First-principles data

## reaction Si(CH3)2(OC(CF3)(CHC(CF3)(O)))* → hfac* + Si(CH3)2* on Ru(0001), hfac: hexafluoroacetylacetonate
rev-vdW-DF2 results
silicon-oxygen distance in the activated complex (bond being broken): 2.13 Å
magnitude of the TS imaginary frequency with the slab atoms held fixed: 21 cm^-1
net atomic Bader charges summed over the adsorbate in the transition state: -0.89 e
ΔZPE‡ (forward): -0.03 eV

## the reaction OSiO* → SiO* + O* on Si-terminated TaSi2(10-12)
rev-vdW-DF2 results
silicon-oxygen distance in the activated complex (bond being broken): 2.32 Å
magnitude of the TS imaginary frequency with the slab atoms held fixed: 182 cm^-1
net atomic Bader charges summed over the adsorbate in the transition state: -2.11 e
ΔZPE‡ (forward): -0.02 eV

## OSiO* → SiO* + O* on the Al-terminated RuAl(100) surface
rev-vdW-DF2 results
silicon-oxygen distance in the activated complex (bond being broken): 3.31 Å
magnitude of the TS imaginary frequency with the slab atoms held fixed: 90 cm^-1
net atomic Bader charges summed over the adsorbate in the transition state: -2.51 e
ΔZPE‡ (forward): -0.03 eV